Calculated properties

1. orthorhombic ordered In0.8Ga0.2As0.8Sb0.2(100) surface [Imm2], d_slab = 8.6 Å: r2SCAN ionization potential 4.89 eV
2. orthorhombic TiTaNi2Si2 [Amm2], neutral vacancy on the Si sublattice (VSi) (10-fold site), 24-atom simulation cell: optB86b-vdW density of states within about 0.4 eV of the Fermi level 0.681 states/eV per atom
3. orthorhombic barium trisulfide(100) surface [Aea2], d_slab = 10.3 Å: r²SCAN+D4 ionization potential 4.44 eV
4. cubic Mg6Bi2N(111) surface [Fm-3m], d_slab = 20.8 Å: HSE06 density of states within about 0.2 eV of the Fermi level 0.155 states/eV per atom